Calculated properties

Task: estimate the LDA result for an ultrathin sheet of tin(II) oxide in Pmn2_1 (2-layer stack).
Answer: energy of cleavage 0.30 J/m2

Task: estimate the MACE-MPA-0+D3(BJ) (machine-learned potential) result for an ultrathin sheet of tungsten molybdenum sulfide WMoS4 in C2/m (4-layer stack).
Answer: energy of cleavage 0.52 J/m2

Q: What does PBE+D3(BJ) give for an ultrathin sheet of nickel monoselenide in P4/nmm (2-layer stack)?
A: The energy of cleavage is 0.86 J/m2.

Q: What does PET-OMat-S+D3(BJ) (machine-learned potential) give for an ultrathin sheet of tungsten molybdenum selenide WMoSe4 in C2/m (3-layer stack)?
A: The energy of cleavage is 0.58 J/m2.

Task: estimate the MACE-MPA-0+D3(BJ) (machine-learned potential) result for an ultrathin sheet of ZrPbS2F2 in P4mm (2-layer stack).
Answer: energy of cleavage 1.12 J/m2

Task: estimate the PBE+D3(BJ) result for an ultrathin sheet of lead titanium chloride PbTiCl6 in R3 (2-layer stack).
Answer: energy of cleavage 0.19 J/m2

Q: What does LDA give for an ultrathin sheet of bismuth indium telluride BiInTe3 in C2/m (2-layer stack) (remark: doubtful: it includes the strain energy of another functional's geometry)?
A: The energy of cleavage is 0.31 J/m2.

Task: estimate the PET-MAD-S 1.6+D3(BJ) (machine-learned potential) result for an ultrathin sheet of germanium disulphide in P4_2/nmc (3-layer stack).
Answer: energy of cleavage 0.31 J/m2

Task: estimate the MACE-MPA-0+D3(BJ) (machine-learned potential) result for an ultrathin sheet of β-gallium monoselenide (1-layer).
Answer: energy of cleavage 0.33 J/m2

Task: estimate the PBE+D3(BJ) result for a sheet of VS2 in P-3m1 (1 layer).
Answer: energy of cleavage 0.62 J/m2

Task: estimate the PBE+D3(BJ) result for an ultrathin sheet of GaIn3Te2Se2 in Cm (1-layer).
Answer: energy of cleavage 0.28 J/m2

Task: estimate the PBE+D3(BJ) result for an ultrathin sheet of zirconium tin sulfide ZrSnS4 in C2/m (3-layer stack).
Answer: energy of cleavage 0.37 J/m2